| Formula | Case | Functional | Heat of solution of Cu on Si's site [eV] | Heat of solution of Cu on Si's site at saturation [eV] | Change of volume by one atom of Cu on Si's site [Å³] | Binding energy of Cu on Si's site with a vacancy [eV] |
|---|---|---|---|---|---|---|
| Ti3P-type Ta$_{3}$Si | dilute Cu impurity | r²SCAN | 0.32 | 0.60 | -0.4 | 0.03 |